{"formula": "CaSnZn", "sg": "#186", "xc": "r2SCAN", "enthalpy of formation [eV/atom]": -0.59}
{"formula": "BLiSi", "sg": "#216", "case": "(111) face", "xc": "r²SCAN+rVV10", "remark": "may be polar", "surface energy γ [J m⁻²]": 2.04}